DFT results

| Compound | Space group | System | Functional | Remark | Result |
|---|---|---|---|---|---|
| Al6AsNP4 | P3m1, no. 156 | - | sX-LDA | - | theoretical smallest direct gap 0.553 eV |
| AlAsInP | Pmm2, no. 25 | uniaxial strain ∥ [001]: +3% | HSE06@PBE | - | theoretical smallest direct gap 1.677 eV |
| M'-LuTaO4 | P2/c | +1.5% biaxial strain in the (010) plane | RS-DDH | - | theoretical smallest direct gap 6.327 eV; median optical transition energy E_med 10.93 eV |
| C28H14Cl2N4 | P-1, no. 2 | - | CAM-B3LYP | doubtful: the k-mesh, or the interpolation on it, may be too coarse | theoretical smallest direct gap 1.764 eV |
| Br2CaCl4KSb | C2, no. 5 | - | r2SCAN+rVV10 | - | theoretical smallest direct gap 3.525 eV |
| Se2Si | P-3m1, no. 164 | +2.25% equibiaxial strain in (0001) | rVV10 | - | theoretical smallest direct gap 0.945 eV |
| C10H12O8 | P-1, no. 2 | - | HSE06+D3 | - | theoretical smallest direct gap 4.617 eV |
| γ-Bi2O7Sn2 | - | -1% equibiaxial strain in (110) | hybrid DFT (HSE06) | - | theoretical smallest direct gap 4.212 eV; ΔE vs. the undeformed cell 2.801 meV per atom; mean in-plane stress (negative in compression) -3.120 GPa |